First-principles data

Compound & Case & Method & Remark & Result \\
\hline
monoclinic gallia & In-In pair (In_Ga–In_Ga), charge 0, on the Ga site with 6 O at 1.94 to 2.07 Å & r2SCAN & - & ⟨q_Bader⟩ over 2 O atoms at 1.5 Å from the defect centre -1.31 e; ⟨q_Bader⟩ over 2 O atoms at 2.5 Å from the defect centre -1.29 e; ⟨q_Bader⟩ over 2 O atoms at 2.6 Å from the defect centre -1.31 e; ⟨q_Bader⟩ over 2 Ga atoms at 2.7 Å from the defect centre 2.00 e; ⟨q_Bader⟩ over 4 O atoms at 3.4 Å from the defect centre -1.29 e; ⟨q_Bader⟩ over 2 O atoms at 3.7 Å from the defect centre -1.30 e \\
In2O3(111) (bixbyite, hydroxylated, bridging OH: 3.4 nm⁻²) & surface O atom (bonded to 3 In, and to Ga of the adsorbate; 0.4 Å below the adsorbate-free surface's top heavy atom) beside the adsorbed product of the step O-H* + GaMe3 → O-GaMe2* + CH4, coverage 0.56 per nm² & r2SCAN on r2SCAN+rVV10 geometries & the product may have lower forms & Bader atomic charge q(O) in the electronic ground state -1.29 e; final-state partial charge on O from Bader analysis, including the charge of the core hole -0.82 e \\
hydroxylated α-Al2O3(0001) substrate with 5.1 × 10¹⁴ terminal and 5.1 × 10¹⁴ bridging OH groups per cm² & surface O atom (bonded to Al, and to Si of the adsorbate; 0.1 Å below the adsorbate-free surface's top heavy atom) beside the adsorbed product of the step O-H* + SiH(NMe2)3 → O-SiH(NMe2)2* + HNMe2, coverage 0.73 per nm² & r2SCAN on r2SCAN+rVV10 geometries & the product may have lower forms & Bader atomic charge q(O) in the electronic ground state -1.62 e; final-state partial charge on O from Bader analysis, including the charge of the core hole -0.89 e \\
AlN(0001), with OH on three in four of the top Al atoms and H2O on the rest & surface O atom (bonded to Al, and to Si of the adsorbate; level with the adsorbate-free surface's top heavy atom) beside intact adsorbed SiH2Cl2, coverage 1.00 per nm² & r2SCAN on r2SCAN+rVV10 geometries & the slab has an unscreened polarization field; the surface is metastable, as it has a lower form; at best metastable, as a reacted form is lower; a bond of the surface opens & Bader atomic charge q(O) in the electronic ground state -1.65 e; final-state partial charge on O from Bader analysis, including the charge of the core hole -0.93 e \\